First-principles data

[optPBE-vdW] Ag3AsS4 [I-42m], (100) surface, 11.3 Å film (remark: doubtful: it includes the strain energy of another functional's geometry): surface energy per unit area = 0.42 J/m^2
[DFT (r2SCAN)] (010) LiAuP₂ surface [C2/m], 8.0 Å thick layer: surface energy per unit area = 0.79 J/m^2
[hybrid DFT (HSE06)] (11-20) Ba₂MgAu₆Si surface [R-3m], 6.7 Å thick layer (remark: doubtful: it includes the strain energy of another functional's geometry): surface energy per unit area = 0.52 J/m^2
[TPSS] (100) GaAlN₂ surface [Pca2₁], 13.6 Å thick layer (remark: doubtful: it includes the strain energy of another functional's geometry): surface energy per unit area = 1.98 J/m^2
[HSE12s] V2Mo13 [P-1], (110) surface, 8.3 Å film (remark: doubtful: it includes the strain energy of another functional's geometry): surface energy per unit area = 3.75 J/m^2
[HSE03+SOC] Sc3Ir2Cu [P4/mmm], (110) surface, 6.7 Å film (remark: doubtful: it includes the strain energy of another functional's geometry): surface energy per unit area = 1.72 J/m^2
[WC] (11-20) Ba₃Ca surface [P-6m2], 8.4 Å thick layer (remark: doubtful: it includes the strain energy of another functional's geometry): surface energy per unit area = 0.41 J/m^2
[mBEEF] Li3TaO4 [C2/m], (010) surface, 4.6 Å film (remark: doubtful: it includes the strain energy of another functional's geometry): surface energy per unit area = 1.79 J/m^2
[optB86b-vdW] (100) InAl₂As₂Sb surface [I-4m2], 10.6 Å thick layer (remark: doubtful: it includes the strain energy of another functional's geometry): surface energy per unit area = 0.73 J/m^2
[SCAN+rVV10] (10-10) Y₃PTe₂ surface [P-3m1], 10.7 Å thick layer (remark: doubtful: it includes the strain energy of another functional's geometry): surface energy per unit area = 1.21 J/m^2
[PET-OMat-S (machine-learned potential)] Ti5Ta [P-62m], (10-10) surface, 17.4 Å film: surface energy per unit area = 1.78 J/m^2
[rMS-RPBEl] (001) Cu₂Ge surface [P4/nmm], 11.9 Å thick layer (remark: doubtful: it includes the strain energy of another functional's geometry): surface energy per unit area = 0.84 J/m^2
[DFT (LDA)] YNiP2 [I-4m2], (100) surface, 5.7 Å film (remark: doubtful: it includes the strain energy of another functional's geometry): surface energy per unit area = 1.87 J/m^2
[vdW-DF3-opt1] ScPt2In [Fm-3m], (110) surface, 6.9 Å film (remark: doubtful: it includes the strain energy of another functional's geometry): surface energy per unit area = 1.32 J/m^2
[hybrid DFT (HSE06)] (0001) Au₂In₃ surface [P6₃/mmc], 19.9 Å thick layer (remark: doubtful: it includes the strain energy of another functional's geometry): surface energy per unit area = 0.65 J/m^2
[DFT (r2SCAN)] (100) Ni₇Si₃ surface [C2/m], 11.9 Å thick layer: surface energy per unit area = 2.08 J/m^2
[hybrid DFT (HSE06)] (110) Sc₂RhZn surface [Fm-3m], 11.5 Å thick layer (remark: doubtful: it includes the strain energy of another functional's geometry): surface energy per unit area = 1.39 J/m^2
[PET-OMat-S (machine-learned potential)] (001) ScAu₄ surface [I4/m], 6.0 Å thick layer: surface energy per unit area = 1.20 J/m^2
[PET-MAD-S 1.6 (machine-learned potential)] (101) RhPt surface [P4/nmm], 10.2 Å thick layer: surface energy per unit area = 2.21 J/m^2
[r2SCAN+SOC] (100) MgLaPd₂Zn surface [I-4m2], 6.0 Å thick layer (remark: doubtful: it includes the strain energy of another functional's geometry): surface energy per unit area = 1.13 J/m^2
[DFT (LDA)] (11-20) Au₃Cu surface [R-3m], 8.5 Å thick layer (remark: doubtful: it includes the strain energy of another functional's geometry): surface energy per unit area = 1.87 J/m^2
[hybrid DFT (HSE06)] Mg4Rh5Zn [P4/mmm], (110) surface, 6.5 Å film (remark: doubtful: it includes the strain energy of another functional's geometry): surface energy per unit area = 1.74 J/m^2
[MACE-MPA-0 (machine-learned potential)] (100) Co₂NiAl surface [I-4m2], 5.4 Å thick layer: surface energy per unit area = 2.23 J/m^2
[MACE-MPA-0+D3(BJ) (machine-learned potential)] (010) BaInTaO₅ surface [C2/c], 9.7 Å thick layer: surface energy per unit area = 1.91 J/m^2
[optB88-vdW] (10-10) Pt₂Ag surface [P-3m1], 11.9 Å thick layer (remark: doubtful: it includes the strain energy of another functional's geometry): surface energy per unit area = 1.69 J/m^2
[HISS] (010) Sr₃Au₄Al₂ surface [C2/m], 4.6 Å thick layer (remark: doubtful: it includes the strain energy of another functional's geometry): surface energy per unit area = 0.81 J/m^2
[DFT (r2SCAN)] (100) Pt₂Au surface [I4/mmm], 4.2 Å thick layer: surface energy per unit area = 1.79 J/m^2
[DFT (r2SCAN)] (110) Cd₂SSe surface [I4₁/amd], 7.8 Å thick layer: surface energy per unit area = 0.60 J/m^2
[WC] (100) Rh₂Pt surface [I4/mmm], 8.1 Å thick layer (remark: doubtful: it includes the strain energy of another functional's geometry): surface energy per unit area = 2.79 J/m^2
[DFT-PBEsol] (110) RhZnSb surface [F-43m], 12.8 Å thick layer: surface energy per unit area = 1.06 J/m^2
[mBEEF] (001) Sr₃SeTe₂ surface [Immm], 20.6 Å thick layer (remark: doubtful: it includes the strain energy of another functional's geometry): surface energy per unit area = 0.57 J/m^2
[DFT-PBEsol] HgIn4As4Se [R3m], (11-20) surface, 8.6 Å film: surface energy per unit area = 0.46 J/m^2